Crystal, System, Functional, ²⁷Al quadrupolar coupling constant [MHz], Local spin population from Voronoi analysis [electrons]
2H-AlN, "N interstitial, charge 0, spin 1/2, about Cs symmetry, nucleus: Al with 4 N at 1.83 to 1.88 Å, 1.83 Å from the atom with the most spin", r2SCAN on HSE06 geometries, 8.73, -0.004